Calculated properties

## orthorhombic TiCoPtAl in Pmmm
WC results
density of states within about 0.4 eV of the Fermi level: 0.987 states/eV per atom